First-principles data

Q: What does GGA-PBE give for AuPd (Imm2, No. 44)?
A: The volume is 16.6 Å³ per atom.

Task: estimate the GFN1-xTB (tight binding) result for AuPt$_{7}$ (Fm$\bar{3}$m, No. 225).
Answer: volume 17.3 Å³ per atom

Q: What does revPBE give for CrNb$_{2}$Si$_{6}$ (C222, No. 21)?
A: The volume is 14.0 Å³ per atom.

Task: estimate the r²SCAN result for TiBaTe$_{3}$ (P6$_{3}$/mmc, No. 194) ((0001)-plane biaxial strain: +2%).
Answer: volume 33.6 Å³ per atom